## YS2 [#12], temp. 300 K
DFT-r2SCAN results
κL along a: 9.2 W/(m·K)
lattice thermal conductivity along [010]: 7.5 W/(m·K)
phonon thermal conductivity parallel to c: 7.9 W/(m·K)

## LiAg3Ir2O6 [C2/m], at 300 K
DFT-r2SCAN results
phonon thermal conductivity: 4.1 W/(m·K)
lattice thermal conductivity without isotope scattering: 4.1 W/(m·K)
κ_lat (grain size 100 nm): 3.2 W/(m·K)
thermal diffusivity due to phonons: 1.5 mm²/s
volumetric heat capacity at constant volume: 2.65 MJ/(m³ K)
Cv-weighted anharmonic phonon linewidth as % of frequency: 4.0